Task: estimate the ωB97M-V/SMD//B3LYP-D4 with no outer waters result for [LaF(H2O)8]2+ (solvent: water) (capped square antiprismatic, singlet).
Answer: HOMO level -11.716 eV, LUMO energy (may be a diffuse state) 0.264 eV, continuum solvation energy -949.2 kJ mol⁻¹ and dipole moment about the center of mass 6.97 D

Q: What does PBEsol give for charge-compensated Ga-doped tetragonal Hf0.5Zr0.5O2 (P42/nmc) with Ga on 6.25% of cation sites and vacancies on 1.56% of O sites (in-plane cell vectors of the polar phase's (111) plane scaled by +1% biaxial strain, own orientation of lowest energy, one special quasi-random Hf15Zr15Ga2O63 cell) (remark: not checked against measurements; the tetragonal cell is distorted, and is tetragonal only on average)?
A: The average ion-clamped dielectric constant ε∞ is 5.27.

Q: What does ωB97M-V/SMD//B3LYP-D4 give for wet-chemical scission of the organosilicate low-k model compound Si(OSiH3)3–CH3 at its Si–C bond by two molecules of HF in aqueous medium (microsolvated by 3 additional H2O, c(preassociated etchant) = 1 mol/L, associative path) (remark: this method missed its lab check; the change with temperature is unreliable)?
A: The Gibbs free energy barrier at 80 °C (largest rise from the reactants or any preceding minimum) is 189.4 kJ mol⁻¹ and the log10 of the reaction rate per bond in 1/s from the Eyring equation at 80 °C with the preassociated etchant complex at 1 M is -15.1.

Task: estimate the optB88-vdW//rev-vdW-DF2 result for the step in which adsorbed C2H5 and adsorbed O react to give adsorbed CH3CH and adsorbed OH on Pt(111) (remark: not checked against measurements).
Answer: ΔE_rxn (species adsorbed separately) 0.09 eV

Q: What does transition-state theory on r2SCAN+rVV10 give for MoO2Cl2 adsorbed on a full inhibitor layer of 1,3-diisopropylimidazol-2-ylidene (bound by IiPr → IiPr*; 0.9 per nm²) on amorphous Al2O3 with 7.2 OH/nm² (10 Pa gas pressure, 1.11 nm² cell) (remark: not checked against measurements; one patch of a glass that a learned potential made; the slab has a lower form; with estimated vibrations)?
A: The log10 of the fractional coverage of physisorbed or chemisorbed intact molecules in equilibrium with the gas at 400 °C, not counting reactions is -0.4.

Q: What does RPBE//rev-vdW-DF2 give for SiHCl3(ads) → SiCl3(ads) + H(ads) on Si-terminated C54-phase TiSi2(111) (remark: an adsorbed state has a lower form, perhaps behind a barrier; a pose with a barely broken bond is lower; an earlier saddle may be higher; only an estimate, as no saddle converged; the reactant is unbound in this method, so this means little)?
A: The transition-state energy relative to the adsorbed reactant is 0.24 eV.

Q: What does r2SCAN + a Boltzmann size-effect model give for L12 NbZn3 (space group Pm-3m, no. 221) ((110) single crystal, transport along [001], fully diffuse surface scattering (p = 0)) (remark: not checked against measurements; its bulk resistivity comes from a calculation that missed its lab check)?
A: The resistivity of a 5 nm wide square wire at 295 K is 45.2 micro-ohm cm, the resistivity of a 10 nm wide square wire at 295 K is 28.3 micro-ohm cm and the resistivity of a 20 nm wide square wire at 295 K is 19.7 micro-ohm cm.

Q: What does HSE06-D3(BJ)//r2SCAN+rVV10 give for the reaction O-H* + HfCp(OMe)3 → O-Hf(OMe)3* + CpH (HfCp(OMe)3 = (cyclopentadienyl)trimethoxohafnium) on SiOCH model surface of methylated a-SiO2 (2.8 Si-CH3/nm², 1.4 OH/nm²) (A = 1.45 nm² per cell) (remark: not checked against measurements; one patch of a glass that a learned potential made; the slab may have a lower form)?
A: The ΔE, separated reactants → adsorbed products is -0.65 eV, the reaction energy to the fully separated products, referenced to the separated reactants is -0.36 eV, the reaction energy from the separated reactants to the separated products, with the surface annealed is -0.81 eV and the energy cost of desorbing the volatile by-product is 0.29 eV.

Q: What does harmonic transition-state theory on optB88-vdW//rev-vdW-DF2 give for CH3NH2* → CH3* + NH2* over Ni-terminated δ-Ni2Si (100) (b < a < c) (remark: the same calculation in rev-vdW-DF2 missed its lab check on barriers)?
A: The 200 °C forward rate constant, log10(k/s⁻¹) is -6.8, the 300 °C forward rate constant, log10(k/s⁻¹) is -3.3, the 400 °C forward rate constant, log10(k/s⁻¹) is -0.8, the log10 of the reverse rate coefficient in s⁻¹ per surface site at 300 °C, for unit coverages of the reacting species is -4.0 and the log10 of the probability of reaction per surface impingement from the gas at 300 °C is -7.8.

Task: estimate the ωB97M-V without VV10//ωB97X-D3(BJ) result for gaseous ZnCl(O2CH) (name: chloro(formato)zinc).
Answer: molecular dipole moment 2.51 D

Q: What does RPBE//rev-vdW-DF2 give for H loss from cyclo[CH(CH2CH3)CH2CH2CH2CH2]* to the surface, giving cyclo[C(CH2CH3)CH2CH2CH2CH2]* + H*, on Ir(111) (remark: not checked against measurements)?
A: The ΔE_rxn (species adsorbed separately) is 0.45 eV.

Task: estimate the CCSD(T)//PBE0-D3(BJ) result for the gas-phase reaction AlMeCl2 + H2O → AlCl2(OH) + CH4 (remark: not checked against measurements).
Answer: heat of reaction at 298 K (ΔH, negative if exothermic) -126.0 kJ mol⁻¹

Q: What does LDA give for antipolar orthorhombic (Pbca) Hf0.5Zr0.5O2 with uncompensated vacancies on 1.56% of the O sites (stress-free, one quasi-random Hf16Zr16O63 cell) (remark: not checked against measurements)?
A: The E − E_Pca2_1 is -17.6 meV per formula unit.

Task: estimate the rev-vdW-DF2 result for the reaction Nb(CO)3* → Nb(CO)2* + CO* on Si-terminated NbSi2(10-12) (remark: this method puts whole depositions too far uphill).
Answer: ΔE_rxn (species adsorbed separately) -0.01 eV

Task: estimate the r2SCAN+rVV10 result for polar orthorhombic ZrO2 (space group Pca2_1) with 12.5% of the cations replaced by Sc and 12.5% by Ta (cell and ions relaxed to zero stress, single Zr24Sc4Ta4O64 SQS cell) (remark: not checked against measurements).
Answer: bulk modulus K (VRH) 202 GPa and polycrystalline shear modulus in the Hill approximation 108 GPa

Q: What does r2SCAN+rVV10//rev-vdW-DF2 give for the step in which adsorbed NH3 and adsorbed O react to give adsorbed NH2 and adsorbed OH on Mo(111) (remark: not checked against measurements)?
A: The ΔE_rxn (species adsorbed separately) is -0.16 eV.

Task: estimate the rev-vdW-DF2//r2SCAN+rVV10 result for the reaction [C2H2N3]H* + Ru(EtCp)2 → [C2H2N3]Ru(EtCp)* + EtCpH (Ru(EtCp)2 = bis(ethylcyclopentadienyl)ruthenium) at a full inhibitor layer of 1,2,4-triazole (bound by triazole → C2H3N3*; 3.8 per nm²), less one molecule per cell, on bare Ru(0001) (1.57 nm² cell) (remark: not checked against measurements; an unconfirmed saddle).
Answer: apparent barrier (transition state vs. separated reactants) 1.68 eV and activation energy Ea referenced to the adsorbed state 2.56 eV

Q: What does ωB97X-D3(BJ) give for the gas-phase protolysis Ru(EtCp)(dmpd) + CH3OH → Ru(CH3O)(EtCp) + Hdmpd (Hdmpd: 2,4-dimethyl-1,3-pentadiene, dmpd: 2,4-dimethylpentadienyl)?
A: The Ru–O internuclear separation for the new bond in the first-listed product is 1.86 Å, the Mayer bond order of the first product's new ruthenium–oxygen bond is 0.78, the partial atomic charge (Hirshfeld) on Ru in product 1 is 0.34 e, the length of the newly formed H–C bond in the second product is 1.10 Å and the Mayer's bond order for the new hydrogen-carbon bond in the second-listed product is 0.96.

Q: What does r2SCAN give for Cl substituting for Ti at the coincidence interface of C54 TiSi2(001) with Si-terminated 3C-SiC(111) (substituting for Ti 0.6 Å from the interface plane, one solute atom per 0.59 nm², matched at 3:7 surface cells, rotated by 10.7°, SiC strained by 1.6% and 1%, with a the shortest axis and c the longest) (remark: not checked against measurements; an idealized interface, with no sites tried inside the SiC; the two sides sheared, so it depends on the coverage; the solute relaxes over 1 Å off that site)?
A: The solute segregation energy, referenced to a substitutional site in bulk TiSi2 (negative values favour segregation) is -2.81 eV.

Task: estimate the r2SCAN+rVV10 result for the etch step SF6(g) → F (on 1 Pd) + F (on 3 Pd) + SF4 (on 1 Pd), where the SF4 is held only through its F, with no bond from its S to the surface (SF6 breaking its S-F bond) on clean Pd(111) slab (surface area of 1.05 nm² per cell) (remark: r2SCAN+rVV10's magnetism here may be an artefact).
Answer: TS Bader partial charge on the reacting Pd atom 0.16 e, TS Bader partial charge on the reacting S atom 3.10 e and TS Bader partial charge on the reacting F atom -0.57 e

Q: What does LAK on r2SCAN geometries give for an O atom (bonded to 1 In and 2 Ga; 3.38 Å from the defect) at interstitial H (charge +1; as a hydroxyl; nearest metals Ga at 2.3 Å, Zn at 2.4 Å, Ga at 2.7 Å, Zn at 2.9 Å and Ga at 3.6 Å) in amorphous 1:1:2 indium-gallium-zinc oxide (remark: such values missed their lab check; a learned potential made the glass)?
A: The ¹⁷O NMR quadrupolar coupling parameter C_Q is 5.43 MHz.

Q: What does ωB97X-D3(BJ) give for gaseous TeS2 (name: tellurium disulfide)?
A: The ω_1 (harmonic, 3 modes in ascending order) is 164 cm⁻¹, the ω_2 (harmonic, 3 modes in ascending order) is 436 cm⁻¹ and the ω_3 (harmonic, 3 modes in ascending order) is 497 cm⁻¹.

Q: What does r2SCAN+rVV10 give for the reaction Ga(CH3)3(g) → Ga(CH3)2* + CH3* (dissociative adsorption; Ga(CH3)2 goes to the As atom and CH3 to the In atom) at two bonded surface atoms (bare In and bare As) on InAs(110) clean surface (A = 1.57 nm² per surface cell)?
A: The transition-state interatomic distance of the Ga–As bond made in the reaction is 2.49 Å, the transition-state interatomic distance of the C–In bond made in the reaction is 2.28 Å, the transition-state interatomic distance of the Ga–C bond broken in the reaction is 2.54 Å and the lower bound on ν_imag at the transition state is 58 cm⁻¹.

Task: estimate the ωB97M(2)//PBE0-D3(BJ) result for the gas-phase reaction AlH2Cl → AlH + HCl (remark: not checked against measurements).
Answer: one-step activation enthalpy at 298 K 306.8 kJ mol⁻¹